Simulation summary

transition-state theory on HSE06-D3(BJ)//r2SCAN+rVV10 run on F/NH-terminated β-Si3N4(0001) (6.0 F/nm², 6.0 NH/nm²), etch step (*N)2SiF2 + CHF3(g) → (*N)SiF3 + *N(CHF2) (CHF3 breaking the Si-N back bond; once the site has reacted with 1 HF; the site also has a dative bond to *NH2), lateral cell size: 1.50 nm² (remark: r2SCAN+rVV10 missed its lab check on barriers) finished: log10(r/s⁻¹) for barrier crossing per vacant site from the gas at 1 Torr and 25 °C = -47.6, log10(r/s⁻¹) for barrier crossing per vacant site from the gas at 1 Torr and 250 °C = -26.7, log10(r/s⁻¹) for barrier crossing per vacant site from the gas at 1 Torr and 600 °C = -15.4, common logarithm of the rate coefficient in s⁻¹ for crossing the barrier from the adsorbed state at 25 °C = -39.9, common logarithm of the rate coefficient in s⁻¹ for crossing the barrier from the adsorbed state at 250 °C = -17.9
transition-state theory on HSE06-D3(BJ)//r2SCAN+rVV10 run on SiO2(101) surface (α-cristobalite) bearing 4.9 OH/nm² as single silanols, reaction Cr(CO)6 → Cr(CO)5* + CO (neutral ligand's displacement), 1.63 nm² simulation cell (remark: not checked against measurements) finished: log10(rate/s⁻¹) per free site from the gas at 1 Torr, 100 °C = -12.5, log10(rate/s⁻¹) per free site from the gas at 1 Torr, 200 °C = -9.4, log10(rate/s⁻¹) per free site from the gas at 1 Torr, 300 °C = -7.3, log10(rate/s⁻¹) per free site from the gas at 1 Torr, 400 °C = -5.8, log10 of the rate coefficient in s⁻¹ for crossing the barrier out of the adsorbed state at 100 °C = -7.9, log10 of the rate coefficient in s⁻¹ for crossing the barrier out of the adsorbed state at 200 °C = -3.3